Crystal; Space group; Case; Theory; Remark; Result
amorphous InGaZnO_x (In/Ga/Zn molar ratio 2/3/1); -; "In atom (bonded to 4 O; to 5 O without the defect; 2.62 Å from the defect) at an O vacancy holding two H (charge +2; as one H on metal and a hydroxyl; the missing O was bonded to 1 In and 2 Ga; nearest metals Ga at 1.8 Å, In at 2.2 Å, Ga at 2.5 Å, Ga at 3.4 Å and Ga at 3.8 Å)"; HSE06 on r²SCAN geometries; "such values missed their lab check, which had only other elements; a learned potential made the glass"; ¹¹⁵In NMR quadrupolar coupling parameter C_Q 465 MHz
vitreous LaAlO3; -; one Kr atom, lowest-energy site in one cell, centered 2.18 Å from the nearest atom of the pristine glass, shortest contact Kr–O 2.83 Å; PBE0-D3(BJ) on r²SCAN+rVV10 geometries; "not checked against measurements; a learned potential made the glass; bonds of the glass change; the energy may include a settling of the glass"; energy of solution from the gas phase (negative if energetically favourable) 1.55 eV
carbon-doped oxide (SiCOH) with one CH3 per Si (amorphous Si22C22O33H66 model); -; reaction Si-CH3 + HBr → Si-Br + CH4 of one molecule with one Si-CH3 bond, attack on Si bonded to 3 O and 1 C, cleaving one typical 1.84 Å bond to C that carries 3 H and 1 Si, at 109°, 112° and 112° to that bond; rev-vdW-DF2 on r²SCAN+rVV10 geometries; "not checked against measurements; the glass is a bond-switching model"; energy of the pre-reaction complex relative to the gas-phase molecule and the bare glass -0.50 eV
cleavage of SiH3CH3* into SiH2CH3* + H* on a δ-Ni2Si(100) slab (cell axes b < a < c) terminated by Ni and pre-covered by 5.7 Cl per nm²; -; lateral cell area: 1.05 nm²; harmonic transition-state theory on optB88-vdW//rev-vdW-DF2; "the same calculation in rev-vdW-DF2 missed its lab check on clean surfaces' barriers; the layer rearranges into a higher form than its reference, and a lower one may exist; the saddle is mainly another motion than the bond's breaking"; log10 of the site-normalized backward rate constant in s⁻¹ at unit coverages, 300 °C 8.3
β-Si3N4(0001) with 6.0 NH2 and 6.0 NH per nm²; -; "etch step (*N)SiF3 + HF(g) + HF(g) → *NH + HF(g) + SiF4(g) (HF breaking the last Si-N back bond, with a second HF as the proton's relay; once the site has reacted with 2 HF; the site also has a dative bond), 1.50 nm² cell"; HSE06-D3(BJ)//r²SCAN+rVV10; "not checked against measurements; a proton is already shared or passed in the adsorbed state; other bonds change too; the reference surface relaxed to a lower form"; E_ads of both molecules together before reaction (negative if bound) -1.51 eV
SiO2(101) (α-cristobalite, 4.9 single silanols/nm²); -; "band of the bend of CH bonded to two C and Ir (mixed with the C-C stretch of CH2 bonded to two C; the 5th highest in wavenumber of 8 such; 2 modes per cell) at the reacting site after the step O-H* + Ir(EtCp)(cod) → O-Ir(cod)* + EtCpH (cod = 1,5-cyclooctadiene), A_cell = 1.6 nm²"; r²SCAN+rVV10; the product may have lower forms; contribution of the assigned motion to the band 44 %
a shorted capacitor of polar (Pca21) Hf0.5Zr0.5O2 (111) between Ir(111) electrodes; -; 6 cation planes thick, ordered alloy, fcc Ir strained to fit the film, abrupt single-domain model, polarization counted from cubic fluorite, polarized from bottom to top, with one O vacancy just under cation plane 2 from the bottom (by its place in the cubic fluorite), on a site that is threefold in the bulk, one per 45 Å², neutral cell, planes counted from the interface that the polarization points away from; r²SCAN+rVV10; "not checked against measurements; the defect may be spread over several sites"; "LDOS at EF (cation plane 1) 0.069 per eV per cation; LDOS at EF (cation plane 2) 0.0031 per eV per cation; LDOS at EF (cation plane 3) 0.00013 per eV per cation; LDOS at EF (cation plane 4) 0.00019 per eV per cation; LDOS at EF (cation plane 5) 0.0034 per eV per cation; LDOS at EF (cation plane 6) 0.064 per eV per cation"
amorphous silicon oxycarbide with 9% C and no H (modelled as Si42C10O64); -; reaction Si-O + HBr → Si-Br + H-O of one molecule with one Si-O bond, at one 1.67 Å bond picked as typical, with the attacked Si bonded to 3 O and 1 C, and the leaving O to 2 Si at an angle of 131° to the bond; PBE0-D3(BJ) on r²SCAN+rVV10 geometries; "not checked against measurements; the glass is a bond-switching model"; energy of the pre-reaction complex relative to the gas-phase molecule and the bare glass -0.56 eV
GaAs (F-43m) with Ca on 3.12% of the Ga sites (6.9×10²⁰ cm⁻³); -; periodic array of neutral dopants, at the undoped r2SCAN lattice, no spin-orbit coupling; HSE06 on r²SCAN geometries; this method missed its lab check; "energy upshift ΔE of the fundamental absorption edge 0.356 eV; m*_opt (holes) 0.522 mₑ; bare plasma frequency ωp 1.35 eV"
surface Al(C2H5)3 splitting into Al(C2H5)2 and C2H5, all adsorbed, on Al/Sc-terminated Al3Sc(111) precovered with 2.5 acac per nm²; -; 2.03 nm² cell, acac: acetylacetonate; optB88-vdW//rev-vdW-DF2; "the same calculation in rev-vdW-DF2 missed its lab check on clean surfaces' barriers; the layer rearranges into a higher form than its reference, and a lower one may exist"; activation energy (Ea) relative to the adsorbed reactant state 0.62 eV
4H-SiC; P63mc, No. 186; As-Cl pair (AsSi–ClC), 4H polytype, charge -1, spin 1/2, on the hexagonal site of C and the hexagonal site of Si, about C1 symmetry, nucleus: Si with 4 C at 1.88 to 1.89 Å, 2.67 Å from the atom with the most spin; DFT-HSE06; the isotropic part lacks core polarization; "²⁹Si A-tensor principal component of least magnitude -25.8 MHz; ²⁹Si principal hyperfine coupling constant (intermediate in magnitude) -26.1 MHz; ²⁹Si HF tensor principal value Aii (largest in magnitude) -30.1 MHz"
amorphous In-Zn mixed oxide with a molar In-to-Zn ratio of 2:1; -; "In atom (bonded to 6 O; 4.00 Å from the defect) at interstitial H (charge +1; as a hydroxyl; nearest metals Zn at 2.4 Å, In at 2.5 Å, In at 2.6 Å, In at 2.7 Å and Zn at 2.8 Å)"; HSE06 on r²SCAN geometries; "such values missed their lab check, which had only other elements; a learned potential made the glass"; ¹¹⁵In NMR quadrupolar coupling parameter C_Q 149 MHz
Al3GaP4; P-43m, No. 215; Ni incorporated on the Al sublattice (NiAl), chemically ordered alloy; DFT-r2SCAN; -; "Ni–P nearest-neighbour bond length for charge 0 2.27 Å; off-center displacement of Ni (charge state 0) 0.01 Å; Ni–P nearest-neighbour bond length for charge -1 2.26 Å; off-center displacement of Ni (charge state -1) 0.13 Å; Ni–P nearest-neighbour bond length for charge -2 2.24 Å; off-center displacement of Ni (charge state -2) 0.01 Å"
bilayer In2S3 in the α-In2Se3 structure, fourfold sides pointing away from the interface, on the sliding path from AbBcA BaCcB to AbBcA CbAaC stacking; -; with +4% biaxial strain applied, stacking notation starts at the bottom, capitals mark anions; optB86b-vdW; "not checked against measurements; this method probably binds layers somewhat too strongly; a change to the β form may be easier than sliding"; "barrier to relative in-plane translation of the layers 31.14 meV per unit cell; sliding barrier per area ΔE/A 2.206 meV/Å²"
Al3Ru2; I4/mmm, No. 139; Os2Al3-type phase, stretched in the [110] direction under uniaxial stress conditions; DFT-PBEsol; past the first instability in r2SCAN; "true tensile stress at 10% strain 23.3 GPa; true tensile stress at 12.5% strain 26.7 GPa; true tensile stress at 15% strain 29.3 GPa; true tensile stress at 17.5% strain 31.2 GPa; true tensile stress at 20% strain 32.6 GPa; true tensile stress at 22.5% strain 33.5 GPa"
amorphous GeS2; -; reaction S-S + HCl → S-Cl + H-S of one molecule with one S-S bond, at one 2.06 Å bond picked for a low product, with the attacked S bonded to 1 S and 1 Ge, and the leaving S to 1 S and 1 Ge at an angle of 114° to the bond; transition-state theory on r²SCAN+rVV10; "not checked against measurements; a learned potential made the glass; may be several orders of magnitude too high; no tunnelling or back reaction"; "intrinsic rate constant at 25 °C with the molecule in place at the bond (log10 of the value in s⁻¹) -23.3; log10 of the reaction rate per bond in s⁻¹ at 25 °C, in equilibrium with the gas at 1 bar -23.4"
vitreous GeO2; -; one H2 molecule, at one cell's bottleneck, in a ring of 7 Ge and 7 O atoms, centred 2.31 Å from the nearest atom of the undisturbed glass, closest contact H to O 2.49 Å; transition-state theory on r²SCAN+rVV10; "not checked against measurements; a learned potential made the glass; one of the path's saddles is unconfirmed, so the barrier may be too low; uncertain by an order of magnitude or more; a real film may be far more permeable"; "log10 of that cell's dilute-gas permeability in mol/(m s Pa) at 25 °C -16.3; log10 of that cell's dilute-gas permeability in mol/(m s Pa) at 200 °C -15.0; log10 of that cell's dilute-gas permeability in mol/(m s Pa) at 400 °C -14.3"
aqueous-phase scission of the aluminum–nitrogen bond in Al(NH2)2(NH3)-NHAl(NH2)2(NH3) (a molecular model for AlN) by the F⁻ ion; -; 3 extra explicit H2O, [etchant] = 1 M, incoming ligand coordinates to the metal first; ωB97M-V/C-PCM//B3LYP-D4; "this method missed its lab check; the change with temperature is unreliable; the metal has fewer neighbors than in many solids, so may react far more easily than its film; the metal may hold too few waters; ωB97M-V's barriers on metals are below measured ones; forms with a further bridge, which can be much lower, were left out"; common logarithm of the transition-state theory (TST) rate per bond per second in 1 molar etchant at 80 °C 3.0
Zn(OH)(H2O)2-SH + Br2 reaction in water (Zn–S bond oxidation, cluster model of ZnS); -; 3 additional explicit water molecules, 1 M etchant, stepwise oxidation; ωB97M-V/SMD//B3LYP-D4; "this method missed its lab check; the metal has fewer neighbors than in many solids, so may react far more easily than its film; the metal may hold too few waters; ωB97M-V's barriers on metals are below measured ones"; "gas-phase electronic term ΔE‡_gas of the Gibbs energy of activation at 25 °C 102.8 kJ/mol; contribution of implicit solvation to the free energy of activation at 25 °C -55.9 kJ/mol; ZPE correction to the activation free energy at 25 °C -0.1 kJ/mol; thermal enthalpy part of the Gibbs energy barrier at 25 °C -3.3 kJ/mol; −TΔS‡ at 25 °C 6.5 kJ/mol"
*CCHCHO → *CCHCO + *H over Pt(111); -; -; harmonic transition-state theory on r²SCAN+rVV10//rev-vdW-DF2; the same calculation in rev-vdW-DF2 missed its lab check on barriers; "decadic logarithm of the forward rate coefficient in s⁻¹ at 200 °C 8.6; decadic logarithm of the forward rate coefficient in s⁻¹ at 300 °C 9.4; decadic logarithm of the forward rate coefficient in s⁻¹ at 400 °C 10.1; log10 of the site-normalized backward rate constant in s⁻¹ at unit coverages, 300 °C 4.2"
amorphous In-Zn oxide (In:Zn = 5:1); -; "O atom (bonded to 3 In and 1 Zn; to 4 In without the defect; 3.21 Å from the defect) at interstitial H (charge +1; as a hydroxyl; nearest metals In at 2.7 Å, Zn at 2.7 Å, In at 2.8 Å, In at 2.9 Å and In at 3.2 Å)"; HSE06 on r²SCAN geometries; "such values missed their lab check; a learned potential made the glass; includes a lasting rearrangement of the glass"; ¹⁷O C_Q 3.77 MHz
amorphous InGaZnO_x (In/Ga/Zn molar ratio 2/1/3); -; In atom (bonded to 5 O at 2.09 to 2.24 Å), pristine, quenched model 7; r²SCAN with semicore states; "such values missed their lab check, which had only other elements; a learned potential made the glass"; ¹¹⁵In NMR quadrupolar coupling parameter C_Q 316 MHz
HfSiO4; I41/amd, No. 141; As hopping between interstitial positions, path: the lowest for long-range travel, charge +3; DFT-HSE06; not checked against measurements; migration energy 1.49 eV
post-reaction complex of the ligand exchange GaF3 + Ga(CH3)3 → Ga(CH3)F2 + Ga(CH3)2F in the gas phase; -; spin multiplicity 1; ωB97M-V//ωB97X-D3(BJ); not checked against measurements; 298 K enthalpy referenced to the isolated reactants -248.7 kJ/mol